An O atom (in C2H6GaO3; bonded to 2 O) of the adsorbed product of the step O-GaMe2* + O3 → O-GaMe(CH2-OOOH)* (earlier: GaMe3 binds at O-H and loses Me as CH4) on α-cristobalite SiO2(101) with 4.9 single silanols per nm² (coverage 0.61 per nm²) was studied in r²SCAN+rVV10 (remark: the product may have lower forms), where its smallest bond length d(O–O) equals 1.42 Å, its max. O-O bond distance equals 1.46 Å and its height h above the top non-H atom of the adsorbate-free slab equals 2.2 Å.